Computed values

* (213̄0)-plane 180° domain wall of wz-ZnSe, IDB* wall with one kink per 2.5 unit cells, moving by kink propagation, -3% biaxial strain in the basal plane: r2SCAN+rVV10 mean Zn bond length in the bulk-like region of a domain 2.412 Å, average zinc bond length at the domain wall 2.406 Å, average bond distance around Zn in the transition state of domain-wall migration 2.401 Å